Calculated properties

| crystal | space group | case | functional | remark | result |
|---|---|---|---|---|---|
| fluorite-type PtGa2 | #225 | - | GGA-PBEsol | not checked against measurements | G/A (ballistic) across (001) 0.948 ×10¹⁵ S/m²; G/A (ballistic) across (110) 0.898 ×10¹⁵ S/m²; G/A (ballistic) across (111) 0.943 ×10¹⁵ S/m²; orientation-averaged ballistic conductance per unit area 0.928 ×10¹⁵ S/m² |
| ZrPt | #63 | r2SCAN structure, axes a < c < b | r²SCAN | the lattice has imaginary phonons at 295 K in one or more functionals | G/A (ballistic) across (111) 0.470 ×10¹⁵ S/m² |